Q: What does HSE06 + SOC give for p-type carriers in ordered Ga0.25Al0.75N (space group #8)?
A: The (S²σ/τ)_max at T = 300 K is 13 ×10¹⁰ W/(m K² s), the (S²σ/τ)_max at T = 600 K is 39 ×10¹⁰ W/(m K² s) and the (S²σ/τ)_max at T = 900 K is 65 ×10¹⁰ W/(m K² s).

Q: What does HSE06 + SOC give for n-type carriers in Mg3BiN (space group #221)?
A: The (S²σ/τ)_max at T = 300 K is 7.7 ×10¹⁰ W/(m K² s), the (S²σ/τ)_max at T = 600 K is 28 ×10¹⁰ W/(m K² s) and the (S²σ/τ)_max at T = 900 K is 58 ×10¹⁰ W/(m K² s).

Task: estimate the r2SCAN + SOC result for p-type carriers in Cu2CdSiTe2Se2 (space group #42) (remark: The undoped crystal's own electrons and holes change the coefficient by 10 μV/K or more up to 10¹⁸ per cm³ at 600 K and up to 10¹⁹ at 900 K, and the second set's often at heavier doping and lower temperature too. Those values, of which some even have their sign reversed, hang on the gap, and on giving electrons and holes the same relaxation time. r2SCAN usually makes a gap too narrow. HSE06 gives these bands a gap of 1.08 eV).
Answer: (S²σ/τ)_max at T = 300 K 16 ×10¹⁰ W/(m K² s), (S²σ/τ)_max at T = 600 K 42 ×10¹⁰ W/(m K² s) and (S²σ/τ)_max at T = 900 K 65 ×10¹⁰ W/(m K² s)

Q: What does HSE06 + SOC give for n-type carriers in Mg2ZrSnO6 (space group #146)?
A: The (S²σ/τ)_max at T = 300 K is 11 ×10¹⁰ W/(m K² s), the (S²σ/τ)_max at T = 600 K is 30 ×10¹⁰ W/(m K² s) and the (S²σ/τ)_max at T = 900 K is 44 ×10¹⁰ W/(m K² s).